Computed values

With DFT (PBEsol), we obtain for a Ga atom occupying a Si lattice site (GaSi) in SnSi2Ge3 (I-4m2, no. 119) (under +1% of biaxial strain in the (001) plane, 10% Ga) a calculated gap between filled and empty levels of 0.000 eV. Calculations on a neutral Ge vacancy (next to 3 Ge and 1 Si) in SnGeSi (P3m1) (36-atom cell) with HSE06 hybrid DFT (remark: doubtful: the moment doesn't fit the electron count, so bands are partly filled on this k-mesh) yield a calculated gap between filled and empty levels of 0.000 eV, a net spin moment of the cell of 1.479 μB and a largest spin moment on one atom of 0.103 μB. Calculations on an In atom occupying a Mo lattice site (InMo) (next to 6 Te) in WMoS2Te2 (P3m1, no. 156) (16.7% In) with PBE+D3(BJ) yield a calculated gap between filled and empty levels of 0.000 eV. With RPBE+D3, we obtain for SrGe2 (P-3m1) a calculated gap between filled and empty levels of 0.000 eV.